Calculated properties

Q: What does PBEsol give for a 2D sheet of BiSb<sub>3</sub>O<sub>4</sub>Br<sub>4</sub> (remark: doubtful: the cell and its end members may not have kept one structure)?
A: The energy of mixing from BiOBr and SbOBr as such sheets is -5.095 meV/atom.